Simulation summary

Formula; Symmetry; Case; Functional; Remark; Result
ZnAg₂ (101) surface; I4/mmm; outermost layer Ag, subsurface Zn; r2SCAN; -; outward relaxation of surface Ag atoms relative to the slab center -0.13 Å
Pd₁₋ₓRhₓ (x = 0.746); Fm-3m; random alloy; r2SCAN; -; ΔH_f 0.1 eV per atom
diamond-cubic Ge; Fd-3m; Hf on Ge's site; r2SCAN with HSE06 band edges; further charges may be stable; "acceptor level (0/1−) above E_v 0.71 eV; acceptor level (0/1−) below E_c 0.05 eV"
Ba2DyCu3O7; Pmmm; (010) surface, ending in Ba2DyO3 over Cu3O4; r2SCAN; -; WF 2.3 eV
Pt₃Ge₀.₂₅Al₀.₇₅; I4/mcm; random alloy; r2SCAN; -; "ΔE_mix -3.7 meV/atom; alloy interaction parameter -0.080 eV per shared site; crystallographic density D_x 17.41 g/cm^3; relative volume deviation from Vegard's law -0.1 %"
Aurivillius-phase W₂Bi₂O₉ (010) surface; Pbcn; outermost layer 2 O, subsurface 4 O, from the bulk band edges; r2SCAN; -; VBM depth below vacuum 7.5 eV
MgNa₂Cl₄ (010) surface; Pbam; outermost layer Na, subsurface Cl, from the bulk band edges; HSE06; -; VBM depth below vacuum 8.3 eV
kieserite-type ZnSeO₄·H₂O (011) surface; -; outermost layer O (out of 3 O), subsurface 2 O (out of 3 O) and SeH, from the bulk band edges; HSE06; -; VBM depth below vacuum 9.4 eV